Computed values

trigonal BaMgPd2Zn2 (P-3m1), -0.5% (11-20) biaxial strain / PET-OMat-S (machine-learned potential) / atomic volume 22 Å3/atom
rhombohedral Nb3MoS8 (R3m), -3% (0001) biaxial strain / r²SCAN+D3(BJ) (remark: without LO-TO splitting) / highest optical phonon frequency at Γ 414 cm⁻¹
trigonal Mg2Al2S2Se3 (P-3m1) / PBEsol+D3(BJ) / orientationally averaged effective hole mass (harmonic average) 0.522 m_e / Hill-averaged shear modulus GH 25.65 GPa / isotropic Young's modulus in the Voigt–Reuss–Hill (VRH) scheme 65.54 GPa / C11 104.7 GPa / C12 38.86 GPa
tetragonal K4H3F (I4/mmm) / GGA-PBEsol / frequency of the lowest Γ-point optical mode (negative values denote imaginary frequencies) 88.85 cm⁻¹ / average high-frequency dielectric constant 2.618 / mean long-wavelength refractive index 1.618 / birefringence n∥ − n⊥ relative to the optic axis -0.003
tetragonal La3YSc4Sb4 (I4mm) / r²SCAN / atomic volume 28 Å3/atom
monoclinic Nb3W5 (C2) / SevenNet-l3i5 (machine-learned potential) / frequency of the lowest Γ-point optical mode (negative values denote imaginary frequencies) 96.64 cm⁻¹
anatase-type ZrO2 (I41/amd), +1.2% (110) biaxial strain / PET-OMat-S (machine-learned potential) / energy relative to the unstrained structure 2.240 meV/atom / average in-plane normal stress (+ tensile, − compressive) 2.033 GPa
MoSi2-type Ti2Zn / PBEsol+DMFT / max. long-lived d moment (PM state) 0.153 μB / maximum equal-time d-shell moment 1.698 μB / quasiparticle mass enhancement factor m*/mb 1.191